Simulation summary

| Formula | Space group | Case | Functional | Remark | Result |
|---|---|---|---|---|---|
| MoCoSi | F-43m, #216 | under biaxial strain of -3% in the (001) plane, other dimensions fixed | DFT (PBE) | - | DOS within ~0.2 eV of E_F 1.229 states/eV per atom; mean carrier speed at the Fermi energy 2.059 10⁵ m/s; electron spin polarization in an energy window around E_F 33.60 %; largest local magnetic moment (spin contribution) 0.390 Bohr magnetons |
| H4ScNF4 | I4/mcm | at 2 GPa | PBE+D3(BJ) | doubtful | electron band mass 0.99 m₀ |